Calculated properties

Task: estimate the HSE result for the (101) surface of La1 Sc5 Zn4 [No. 123] (13.1 Å film).
Answer: work function 3.56 eV